DFT results

reaction Pt(Cp)* + H* → Pt* + CpH* on Si-terminated PtSi(011) (axes b < a < c) by r2SCAN+rVV10//rev-vdW-DF2 (remark: this method puts whole depositions too far uphill) => ΔE of reaction with adsorbates at infinite separation 0.18 eV
surface reaction TiF₄* → TiF₃* + F* on the Al-terminated γ-TiAl(110) surface by RPBE//rev-vdW-DF2 (remark: this method puts whole depositions too far uphill; may include the slab's own magnetism) => ΔE of reaction with adsorbates at infinite separation 0.80 eV
dissociation of adsorbed SiH₃OC(CH₃)(CHC(CH₃)(O)) into adsorbed SiH₂OC(CH₃)(CHC(CH₃)(O)) and an adsorbed H atom on the Si-terminated (111) surface of NiSi₂ by optB88-vdW//rev-vdW-DF2 (remark: not checked against measurements; a lower, chelated state may have been missed) => ΔE of reaction with adsorbates at infinite separation -0.56 eV
*SiHCl₂ → *SiCl₂ + *H on the Co/Si-terminated CoSi(100) facet by rev-vdW-DF2 (remark: not checked against measurements) => ΔE of reaction with adsorbates at infinite separation 0.27 eV
CHCHCHCHCH* fragmentation step giving CHCHCH* + C₂H₂* on an Cu(111) slab by RPBE//rev-vdW-DF2 (remark: not checked against measurements) => ΔE of reaction with adsorbates at infinite separation 0.81 eV
methyl-terminated amorphous SiO₂ with residual OH (2.8 Si-CH₃ and 1.4 OH per nm²), a model of SiOCH, reaction O-H* + Hf(NMe2)4 → O-Hf(NMe2)3* + HNMe2 (Hf(NMe2)4 = tetrakis(dimethylamido)hafnium) at a full inhibitor layer of butylphosphonic acid (bound by BuPO3H2 + OH* → PC4H10O3* + H2O; 0.7 per nm²), in-plane cell area 1.45 nm² by r2SCAN+rVV10 (remark: not checked against measurements; one patch of a glass that a learned potential made; the slab may have a lower form) => reaction energy to the adsorbed products, relative to the separated reactants -1.70 eV, overall energy change of reaction from isolated reactants to isolated products -0.92 eV
the reaction H2* → 2 H* on Ru(0001) precovered with 1.3 (EtCp) per nm², 1.59 nm² cell by RPBE//rev-vdW-DF2 (remark: not checked against measurements; an adsorbed state may be short-lived) => ΔE of reaction with adsorbates at infinite separation -0.21 eV
elementary step Ti(NH₂)F* → TiF* + NH₂* on TiN(100) with mixed N/Ti termination by RPBE//rev-vdW-DF2 (remark: this method puts whole depositions too far uphill) => ΔE of reaction with adsorbates at infinite separation 1.61 eV
CH₃CH(ads) → CH₂CH(ads) + H(ads) on the Pt(111) surface by optB88-vdW//rev-vdW-DF2 (remark: not checked against measurements) => ΔE of reaction with adsorbates at infinite separation -0.12 eV
the reaction BHCl* → BCl* + H* on Mo(321) by optB88-vdW//rev-vdW-DF2 (remark: not checked against measurements) => ΔE of reaction with adsorbates at infinite separation -0.60 eV
the reaction Co(tmeda)Cl2* + H* → Co(tmeda)Cl* + HCl* on Al/Co-terminated CoAl(110), tmeda: tetramethylethylenediamine by optB88-vdW//rev-vdW-DF2 (remark: this method puts whole depositions too far uphill) => ΔE of reaction with adsorbates at infinite separation 1.02 eV
Rh(111) whose terrace holds 4.0 Br atoms per nm², etch step *RhBr + *Br → RhBr2(g) (the Rh is an adatom, and takes Br from the terrace), 0.99 nm² slab cell by rev-vdW-DF2//r2SCAN+rVV10 (remark: not checked against measurements; another form of the site takes a further ligand with no barrier; its electronic state is in doubt; r2SCAN+rVV10's magnetism here may be an artefact; the open-shell product is less sure) => reaction energy to the separated products 4.09 eV
HCOOH* + O* -> HCOO* + OH* on W (110) by RPBE//rev-vdW-DF2 (remark: not checked against measurements) => ΔE of reaction with adsorbates at infinite separation 0.29 eV
reaction Al(N(CH3)2)* + H* → Al* + HN(CH3)2* on Al-terminated Al3Ti(110) by rev-vdW-DF2 (remark: this method puts whole depositions too far uphill) => ΔE of reaction with adsorbates at infinite separation -0.02 eV
SiClCH₃* decomposition to CH₃* + SiCl* on an Ni-terminated δ-Ni₂Si(100) slab with axes labelled so that b < a < c by r2SCAN+rVV10//rev-vdW-DF2 (remark: not checked against measurements) => ΔE of reaction with adsorbates at infinite separation 0.60 eV
silicon-rich hydrogenated amorphous silicon nitride (SiN:H) with 13% H (modelled as Si52N56H16), reaction Si-N + HF → Si-F + H-N of one molecule with one Si-N bond, at one 1.75 Å bond picked as typical, with the attacked Si bonded to 4 N, and the leaving N to 3 Si at angles of 118° and 127° to the bond by r2SCAN on r2SCAN+rVV10 geometries (remark: the same calculation in r2SCAN+rVV10 missed its lab check on reaction energies; the glass is a bond-switching model; the attacked bond doesn't fully break) => energy change on reaction, starting from the free gas and the gas-free glass (negative when favoured) 0.80 eV
Si₂Cl₆* → SiCl₂SiCl₃* + Cl* on Si-terminated TiSi(210) (b < c < a) by rev-vdW-DF2 (remark: not checked against measurements) => ΔE of reaction with adsorbates at infinite separation -1.82 eV
otherwise adsorbate-free Si(001)-(2×1), reaction AsH2* → AsH* + H* (decomposition of an adsorbed fragment; the group's H moves to a surface Si atom that is bonded to its site, and its As atom bonds to a surface Si atom that is bonded to its site) at neighbouring atoms of two dimers in one row (Si-AsH2 and Si-H), in-plane supercell area 2.36 nm² by HSE06-D3(BJ)//r2SCAN+rVV10 (remark: not checked against measurements; a state with two lone dangling bonds may have a lower, spin-polarized form; the reference surface isn't in its lowest form) => ΔE_rxn -0.44 eV
the reaction Ru(C6H6)(chd)* → Ru(cyclo[CH2CHCHCHCHCH])(C6H6)* + H* on Ru/Si-terminated CsCl-type RuSi(110), chd: 1,3-cyclohexadiene by RPBE//rev-vdW-DF2 (remark: this method puts whole depositions too far uphill) => ΔE of reaction with adsorbates at infinite separation 0.91 eV
Mo native oxide, modeled as a-MoO₃ with 4.1 OH/nm², reaction [C4H9S]* + MoCl5 → Cl* + [C4H9S]MoCl4 at a full inhibitor layer of butanethiol (bound by BuSH + OH* → C4H9S* + H2O; 4.1 per nm²), in-plane cell area 1.46 nm² by r2SCAN+rVV10 (remark: not checked against measurements; one patch of a glass that a learned potential made) => overall energy change of reaction from isolated reactants to isolated products -0.23 eV
O₂* → 2 O* on Al/Sc-terminated Al₃Sc(111) by RPBE//rev-vdW-DF2 (remark: not checked against measurements) => ΔE of reaction with adsorbates at infinite separation -5.34 eV
Nb(110) whose terrace holds 0.8 F atoms per nm², etch step *NbF4 + *F → NbF5(g) (the Nb is an adatom, and takes F from the terrace), 1.23 nm² slab cell by rev-vdW-DF2//r2SCAN+rVV10 (remark: not checked against measurements; its electronic state is in doubt) => reaction energy to the most stable adsorbed product state found 1.01 eV
4H-SiC(0001) with 1 ML of H (one atop each surface Si), reaction Si-H* + HfCl4 → Si-Cl* + HfHCl3, in-plane cell area 0.98 nm² by rev-vdW-DF2//r2SCAN+rVV10 (remark: not checked against measurements; on the hexagonally stacked one of this polytype's two terraces; other bonds change too) => reaction energy to the adsorbed products, relative to the separated reactants 0.90 eV, overall energy change of reaction from isolated reactants to isolated products 1.02 eV, energy of desorption of the volatile product 0.12 eV
SiCl₂F₂(a) → SiClF₂(a) + Cl(a) on the Si-terminated (110) face of Mo₃Si by RPBE//rev-vdW-DF2 (remark: not checked against measurements) => ΔE of reaction with adsorbates at infinite separation -0.63 eV